Calculated properties

Calculations on BaSiH2 (Pnma) with r2SCAN+rVV10 yield a volume of 17.9 Å³/atom.

Calculations on rock salt CrN (#225) (without spin polarization) with PBE yield a density of 6.61 g/cm³, a cohesive energy of 4.91 eV/atom and a states at Fermi level of 1.80 per eV per atom. In experiments on CrN (NaCl type, Fm-3m), the density is 6.1 g/cm³ (X-ray density, X-ray powder diffraction). In experiments on CrN (rock-salt, Fm-3m), the cohesive energy is 5.15 eV per atom.

Calculations on CsNiO2 (C2/m) with r2SCAN yield a volume of 21.8 Å³/atom.

With PBE, we obtain for Na$_{2}$Al$_{2}$Sb$_{2}$O$_{7}$ (#150) a density of 3.68 g/cm³ and a cohesive energy of 4.88 eV/atom.

Calculations on URuGe (#189) with r2SCAN yield a largest atomic moment of 1.79 μB, a magnetisation of 0.00 T, a size of the spin polarisation at Fermi level of 0.0 % and a lead of parallel spins over the best other order of -24 meV per magnetic atom.

Calculations on FeF$_{2}$ (#164) with r2SCAN+U+rVV10 yield a magnetic moment of 0.67 μB/atom. In experiments on FeF2 (amorphous), the saturation moment per atom is 1.3 μB (film, approximate; saturated at high field, below 21 K, magnetization).

Calculations on VF$_{5}$ (#87) with r2SCAN+U+rVV10 yield a density of 3.31 g/cm³.

Calculations on ThVS$_{3}$ (#62) with r2SCAN yield a density of 6.15 g/cm³ and a cohesive energy of 5.81 eV/atom.

Calculations on CsFe$_{2}$O$_{4}$ (#2) with r2SCAN+U yield a largest atomic moment of 3.97 μB, a magnetisation of 0.00 T and a lead of parallel spins over the best other order of -59 meV per magnetic atom.

Calculations on MnGa2 (P4/mmm) with PBE yield a density of 7.08 g/cm³, an energy above competing phases of 25 meV/atom, a cohesive energy of 3.17 eV/atom and a states at Fermi level of 0.43 per eV per atom.

Calculations on BaCdOS (#186) with r2SCAN yield an electronic permittivity by r2SCAN of 4.59.

Calculations on L10 PtZn (P4/mmm) with PBE yield a bulk modulus of 176 GPa.

With PBE, we obtain for ScH2 (Pnma) a magnetic moment of 0.00 μB/atom.

With r2SCAN, we obtain for SrZrN$_{2}$ (#166) a formation energy of -1.56 eV/atom.

Calculations on SrCu$_{2}$In$_{3}$ (#191) with r2SCAN yield a density of 7.07 g/cm³, an energy above competing phases of 73 meV/atom, a cohesive energy of 3.05 eV/atom and a states at Fermi level of 0.32 per eV per atom.

With r2SCAN+rVV10, we obtain for Nb$_{2}$Co$_{2}$GaSb (#122) a density of 8.45 g/cm³, an energy above competing phases of -12 meV/atom and a cohesive energy of 5.29 eV/atom.